Simulation summary

r2SCAN-D4//ωB97X-D3(BJ) gives the product complex for the gas-phase ligand-exchange reaction GeH₄ + AlCl₃ → GeH₃Cl + AlHCl₂ (S = 0) (remark: not checked against measurements) an enthalpy at 298 K relative to the separated reactants of 30.5 kJ/mol. r²SCAN gives interstitial Ga in a-SiCN:H with 39 at.% H (averaged over the lowest-energy site in each cell) (remark: not checked against measurements; the glass is a bond-switching model) a transition level above valence band (+1/0) of 2.02 eV. r²SCAN predicts that InGaZnO4 (R3m) with Hf on 11.1% of the In sites (1.4×10²¹ cm⁻³) (crystal with Ga and Zn in separate layers, periodic array of neutral dopants, at the undoped r2SCAN lattice, site symmetry m, no spin-orbit coupling) (remark: not checked against measurements; another form is close in energy, and other methods may prefer it) has a shift of the valence band edge on doping (aligned at the host's cores) of 0.012 eV, a spectral weight kept by the valence band edge of 99 %, a share of the valence band edge on Hf of 0.0 %, a shift of the conduction band edge on doping (aligned at the host's cores) of 0.048 eV, a spectral weight kept by the conduction band edge of 99 % and a share of the conduction band edge on Hf of 1.2 %. scalar-relativistic PBE0 gives an isolated pair of neutral Mn and Co atoms (lowest electronic state found, head-on collision, by centre-of-mass energy) (remark: not checked against measurements) a distance of closest approach (at 1 eV) of 1.788 Å, a distance of closest approach (at 3 eV) of 1.617 Å, a distance of closest approach (at 10 eV) of 1.351 Å, a distance of closest approach (at 30 eV) of 1.126 Å, a distance of closest approach (at 100 eV) of 0.904 Å and a distance of closest approach (at 300 eV) of 0.703 Å.